Simulation summary

[PBEsol] Mg4ZnSe5 (R3m): static dielectric constant = 7.9
[PBEsol] Ac4N2Se2O (Cm): static dielectric constant = 15.7
[PBEsol] barium aluminum niobate (Ba2AlNbO6) (Fm-3m): static dielectric constant = 25.6
[r2SCAN] Ba4SeTe3 (Pmmm), -1.6% biaxial strain in the (001) plane: static dielectric constant = 12.1
[r2SCAN] SrB2PtO6 (R-3): static dielectric constant = 8.3
[PBEsol] Mg2SO (Cmmm): static dielectric constant = 6.9
[r2SCAN+D3(BJ)] MgGa2SnO6 (R3): static dielectric constant = 12.3
[r2SCAN+D3(BJ)] Ga3BP3Sb (Amm2) (remark: doubtful): static dielectric constant = 11.8
[r2SCAN+D3(BJ)] cadmium cyanamide (CdCN2) (R-3m): static dielectric constant = 10.7
[r2SCAN+D3(BJ)] Mg3HgS2Se2 (R3m): static dielectric constant = 8.9
[r2SCAN] RbKPdBr4 (Pmmm), +1.12% shear strain between [001] and [100]: static dielectric constant = 5.0
[PBEsol] ZnCdSSe (Cm), at 1 GPa (remark: doubtful): static dielectric constant = 9.8
[PBEsol] Ag2ZrF6 (P-31m): static dielectric constant = 9.6
[r2SCAN+D3(BJ)] ilmenite-type ZnSiO3 (R-3): static dielectric constant = 12.0
[PBEsol] Li9BiSb2 (Immm) (remark: doubtful): static dielectric constant = 22.1
[r2SCAN] RbNaMgO2 (C2/c): static dielectric constant = 10.5